Simulation summary

At the r2SCAN+rVV10 level, an adatom of K on free-standing monolayer 2H-MoTe2 (remark: depends on the cell's size; a carrier spreads over the cell; not checked against measurements) shows a binding energy of the free neutral atom to the sheet (positive if bound) of 1.63 eV.

At the rev-vdW-DF2 level, Au_ad on free-standing ML 2H-MoS₂ at 4% tensile biaxial strain (remark: not checked against measurements) shows a binding energy of the free neutral atom to the sheet (positive if bound) of 0.94 eV.

According to HSE06, interstitial S inside the layer in free-standing monolayer WS2 (2H) under 2% biaxial compression (remark: the same atoms are lower as another defect; not checked against measurements) has a binding energy of the free neutral atom to the sheet (positive if bound) of -5.45 eV.

According to r2SCAN+rVV10, free-standing 2H-WSe₂ monolayer with an adsorbed Ag atom (remark: not checked against measurements) has a binding energy of the free neutral atom to the sheet (positive if bound) of 0.71 eV.